Simulation summary

crystal  system  theory  remark  result
Si dangling bond (backed by one Ge, one O and one Si) with Sb in place of the Si near the interface of HfO2/SiO2 on Si0.75Ge0.25(001) strained to Si  depth 0.6 Å in Si$_{0.75}$Ge$_{0.25}$ from interface 1, upper Si$_{0.75}$Ge$_{0.25}$(001)/SiO$_{2}$ interface  DFT (r2SCAN)  one site in one model; one charge is only metastable; the same calculation in HSE06 missed its lab check  transition level above valence band of Si0.75Ge0.25 (0/-1) 1.00 eV; transition level above valence band of Si0.75Ge0.25 (0/-2) 0.94 eV; transition level above valence band of Si0.75Ge0.25 (-1/-2) 0.89 eV
three-coordinate Ge site (all three neighbors Si) close to the interface in SiO$_{2}$-covered unstrained Si$_{0.75}$Ge$_{0.25}$(001)  0.6 Å deep in Si$_{0.75}$Ge$_{0.25}$, measured from interface 2  hybrid DFT (HSE06)  one site in one model; this method failed its lab check on Si and SiC  transition level above valence band of Si0.75Ge0.25 (0/-1) 0.70 eV; transition level below conduction band of Si0.75Ge0.25 (0/-1) 0.30 eV; transition level above valence band of amorphous SiO2 (0/-1) 4.74 eV; transition level below conduction band of amorphous SiO2 (0/-1) 2.73 eV
interstitial H near the interface of pseudomorphic Si on Si0.75Ge0.25(001)  1.3 Å into Si from interface 1, 2 Si bonds at q = +1, 1 Si bonds at q = -1  DFT (r2SCAN)  one site in one model; a metastable level in HSE06; the same calculation in HSE06 missed its lab check  transition level above valence band of Si0.75Ge0.25 (+1/0) 0.41 eV; transition level above valence band of Si0.75Ge0.25 (0/-1) 0.33 eV